DFT results

| Crystal | Space group | Case | Method | Computed band gap [eV] |
|---|---|---|---|---|
| Ni$_{4}$Au$_{2}$Sn$_{7}$ | C2/m, monoclinic | (100) surface, 19.7 Å slab | DFT-HSE06 | 0.00 |